DFT results

Calculations on Tl2BaS2 (R-3m) with r²SCAN+rVV10 with independent particles and r²SCAN+rVV10's gap, where absorption reaches 1 per μm (remark: by direct transitions alone, 0.46 eV above the indirect gap) yield an E(α = 1 μm⁻¹) of 2.38 eV. Calculations on AgBaTeF (P4/nmm) with r²SCAN+rVV10 with independent particles and HSE06's gap, where absorption reaches 1 per μm yield an E(α = 1 μm⁻¹) of 2.57 eV. With r²SCAN+rVV10 with independent particles and r²SCAN+rVV10's gap, where absorption reaches 1 per μm, we obtain for Rb2NiBr6 (I4/mmm) (remark: by direct transitions alone, 0.12 eV above the indirect gap) an E(α = 1 μm⁻¹) of 0.44 eV. With r²SCAN+rVV10 with independent particles and r²SCAN+rVV10's gap, where absorption reaches 1 per μm, we obtain for ordered In0.5Al0.5Se (R3m) (remark: by direct transitions alone, 0.48 eV above the indirect gap) an E(α = 1 μm⁻¹) of 1.90 eV. With r²SCAN with independent particles and HSE06's gap, where absorption reaches 1 per μm, we obtain for AgSnF7 (Cm) (remark: by direct transitions alone, 0.35 eV above the indirect gap) an E(α = 1 μm⁻¹) of 2.53 eV. Calculations on BaCdAsH (P3m1) with r²SCAN with independent particles and r²SCAN's gap, where absorption reaches 1 per μm yield an E(α = 1 μm⁻¹) of 1.39 eV. With r²SCAN+rVV10 with independent particles and HSE06's gap, where absorption reaches 1 per μm, we obtain for Cd2Cl5(CN) (Cm) (remark: by direct transitions alone, 0.53 eV above the indirect gap) an E(α = 1 μm⁻¹) of 4.21 eV. Calculations on RbSn2F5 (I4/mmm) with an independent-particle absorption spectrum (r²SCAN+rVV10, shifted to HSE06's gap) yield an E(α = 1 μm⁻¹) of 4.22 eV, an IPA optical dielectric constant of 3.44, a polarization-dependent absorption edge shift of 0.69 eV and a calculated blueshift of the optical absorption onset from the electronic band gap of 0.00 eV. With r²SCAN+rVV10 with independent particles and HSE06's gap, where absorption reaches 1 per μm, we obtain for Sr3InRhO6 (R-3c) (remark: by direct transitions alone, 0.66 eV above the indirect gap) an E(α = 1 μm⁻¹) of 4.02 eV. With r²SCAN+rVV10 with independent particles and HSE06's gap, where absorption reaches 1 per μm, we obtain for LiMgN (Pnma) an E(α = 1 μm⁻¹) of 3.62 eV. With r²SCAN+rVV10 with independent particles and HSE06's gap, where absorption reaches 1 per μm, we obtain for LiAgNb2O6 (Cc) (gap: HSE06, wavelength: 1310, thickness: 500) (remark: by direct transitions alone, 0.18 eV above the indirect gap) an E(α = 1 μm⁻¹) of 3.30 eV. Calculations on K2P3 (Fmmm) with r²SCAN+rVV10 with independent particles and r²SCAN+rVV10's gap, where absorption reaches 1 per μm yield an E(α = 1 μm⁻¹) of 1.29 eV. With r²SCAN with independent particles and HSE06's gap, where absorption reaches 1 per μm, we obtain for Cs2CdP2O7 (Pnma) (remark: 0.71 eV above the gap) an E(α = 1 μm⁻¹) of 6.03 eV. With r²SCAN+rVV10 with independent particles and HSE06's gap, where absorption reaches 1 per μm, we obtain for KMgSb (P4/nmm) an E(α = 1 μm⁻¹) of 2.15 eV. With r²SCAN with independent particles and HSE06's gap, where absorption reaches 1 per μm, we obtain for Zn2Mo3O8 (P213) (remark: by direct transitions alone, 0.06 eV above the indirect gap) an E(α = 1 μm⁻¹) of 2.30 eV. Calculations on β-GaSe (P63/mmc) with r²SCAN+rVV10 with independent particles and HSE06's gap, where absorption reaches 1 per μm yield an E(α = 1 μm⁻¹) of 2.08 eV.